crystal, symmetry, case, method, remark, specific surface energy [J/m²]
SrCa5S6(010) surface, "C2/m, #12", thickness t = 6.0 Å, PET-MAD-S 1.6+D3(BJ) (machine-learned potential), -, 1.29
Cs3NaTe4, Immm, "(100) surface, 8.6 Å film", WC, doubtful: it includes the strain energy of another functional's geometry, 0.21
MgNiIn, Pnma, "(100) surface, 12.8 Å film", DFT-PBEsol, -, 1.21
MgYPt2Si2(11-20) surface, "P-3m1, #164", thickness t = 4.2 Å, DFT-r2SCAN, -, 1.44
Hf2NiAg3(110) surface, "P4mm, #99", thickness t = 4.8 Å, DFT-HSE06, doubtful: it includes the strain energy of another functional's geometry, 1.42
aluminum diboride(10-11) surface, "P6/mmm, #191", thickness t = 18.3 Å, optB88-vdW, doubtful: it includes the strain energy of another functional's geometry, 1.60
YPtAl(010) surface, "Pnma, #62", thickness t = 4.4 Å, DFT-PBEsol, -, 1.60
LaSc2NO2(11-20) surface, "P-3m1, #164", thickness t = 4.8 Å, DFT-PBEsol, -, 2.08
wolframite indium niobate(001) surface, -, thickness t = 5.1 Å, MACE-MPA-0 (machine-learned potential), -, 0.96
HfPd2Cu, I4/mmm, "(100) surface, 7.9 Å film", SevenNet-0 (machine-learned potential), -, 1.45
KAuC2(110) surface, "P4/mmm, #123", thickness t = 9.0 Å, DFT-PBEsol, -, 0.15
Y3NiSn5(10-10) surface, "P-62m, #189", thickness t = 6.6 Å, r²SCAN+rVV10, -, 0.73